Simulation summary

[r2SCAN] NpPN (No. 63): mean atoms-in-molecules (AIM) basin volume for Np = 17.1 Å^3, mean atoms-in-molecules (AIM) basin volume for P = 19.6 Å^3, mean atoms-in-molecules (AIM) basin volume for N = 11.1 Å^3
[r2SCAN+rVV10] SnNpRb2Se4 (No. 10): mean atoms-in-molecules (AIM) basin volume for Rb = 28.8 Å^3, mean atoms-in-molecules (AIM) basin volume for Np = 21.1 Å^3, mean atoms-in-molecules (AIM) basin volume for Sn = 24.1 Å^3, mean atoms-in-molecules (AIM) basin volume for Se = 37.2 Å^3
[r2SCAN] InPdTi2 (No. 11): mean atoms-in-molecules (AIM) basin volume for Ti = 12.6 Å^3, mean atoms-in-molecules (AIM) basin volume for Pd = 22.5 Å^3, mean atoms-in-molecules (AIM) basin volume for In = 21.6 Å^3
[r2SCAN] La2YInC (P4/mmm): mean atoms-in-molecules (AIM) basin volume for La = 25.0 Å^3, mean atoms-in-molecules (AIM) basin volume for Y = 19.3 Å^3, mean atoms-in-molecules (AIM) basin volume for In = 48.4 Å^3, mean atoms-in-molecules (AIM) basin volume for C = 19.3 Å^3
[r2SCAN] Mn4LaB4 (No. 13): mean atoms-in-molecules (AIM) basin volume for La = 19.8 Å^3, mean atoms-in-molecules (AIM) basin volume for Mn = 10.6 Å^3, mean atoms-in-molecules (AIM) basin volume for B = 10.8 Å^3
[r2SCAN] D023 Al3Ti: mean atoms-in-molecules (AIM) basin volume for Ti = 12.2 Å^3, mean atoms-in-molecules (AIM) basin volume for Al = 16.7 Å^3
[r2SCAN] AgSrGe2O6 (No. 15): mean atoms-in-molecules (AIM) basin volume for Ag = 18.2 Å^3, mean atoms-in-molecules (AIM) basin volume for Sr = 16.7 Å^3, mean atoms-in-molecules (AIM) basin volume for Ge = 8.4 Å^3, mean atoms-in-molecules (AIM) basin volume for O = 16.8 Å^3
[r2SCAN] Pd2Sc5As (No. 140): mean atoms-in-molecules (AIM) basin volume for Sc = 13.2 Å^3, mean atoms-in-molecules (AIM) basin volume for Pd = 29.1 Å^3, mean atoms-in-molecules (AIM) basin volume for As = 33.1 Å^3
[r2SCAN+U] Na2HgMnCl6 (P21/c): mean atoms-in-molecules (AIM) basin volume for Na = 9.8 Å^3, mean atoms-in-molecules (AIM) basin volume for Hg = 19.8 Å^3, mean atoms-in-molecules (AIM) basin volume for Mn = 11.3 Å^3, mean atoms-in-molecules (AIM) basin volume for Cl = 30.2 Å^3
[r2SCAN] Sn3Ti2Zr4C3 (No. 15): mean atoms-in-molecules (AIM) basin volume for Zr = 13.9 Å^3, mean atoms-in-molecules (AIM) basin volume for Ti = 10.4 Å^3, mean atoms-in-molecules (AIM) basin volume for Sn = 28.0 Å^3, mean atoms-in-molecules (AIM) basin volume for C = 14.7 Å^3
[r2SCAN] LaAu2Si (Cmcm): mean atoms-in-molecules (AIM) basin volume for La = 20.7 Å^3, mean atoms-in-molecules (AIM) basin volume for Au = 23.4 Å^3, mean atoms-in-molecules (AIM) basin volume for Si = 16.1 Å^3
[r2SCAN] FeCu2GeS4 (No. 31): mean atoms-in-molecules (AIM) basin volume for Cu = 13.6 Å^3, mean atoms-in-molecules (AIM) basin volume for Fe = 13.0 Å^3, mean atoms-in-molecules (AIM) basin volume for Ge = 13.4 Å^3, mean atoms-in-molecules (AIM) basin volume for S = 23.5 Å^3